First-principles data

* gamma-TiAl (space group P4/mmm), Y substituting for Ti, 1 in 16: r2SCAN+SOC energy of substitution 1.09 eV
* calcium diselenite (space group C2/c): HSE06 computed bandgap 5.06 eV
* (010) SrHN surface (space group Pnma), film 7.8 angstroms in thickness: LDA valence band maximum below the vacuum level 2.85 eV
* (11-20) Li2HCl surface (space group R-3m), film 15.0 angstroms in thickness: LDA computed lowest direct bandgap 3.544 eV
* neptunium triiodide (space group Cmcm): HISS computed bandgap 2.75 eV
* Sn3Si5 (space group Pmm2), neutral Si-on-Sn antisite (site 1 of 3), 32-atom cell: r²SCAN computed occupied-unoccupied gap 0.074 eV
* Ni5SiSe2 (space group I4/mmm), 2D sheet, 3-layer: HSEsol E_vac − E_F 4.94 eV
* HfSn3O8 (space group P2): MACE-MPA-0 (machine-learned potential) E_form -2.27 eV/atom
* VMo4Si3 (space group I4/mcm), (101) surface, 10.7 Å film: r²SCAN mean nearest-neighbour distance 2.508 Å, geometric slab thickness excluding atomic radii 9.519 Å, shortest interatomic distance d_min 2.414 Å
* Ca6ZrSe8 (space group Fm-3m), neutral Zr_Ca, relative to the pure elements, supercell of 30 atoms: HSE06 (remark: doubtful: it includes the strain energy of another functional's geometry) formation enthalpy 2.58 eV
* (010) Mn2Rh3Si surface (space group Cmmm), film 18.9 angstroms in thickness: r²SCAN density of electronic states g(E) within roughly 0.2 eV on either side of the Fermi level 0.369 states/eV per atom, spin polarization ratio near the Fermi energy 40.75 %, largest on-site spin moment 4.127 μB
* (11-20) MoAlN2 surface (space group P3m1), film 7.5 angstroms in thickness: HSE06 E_vac − E_F 3.63 eV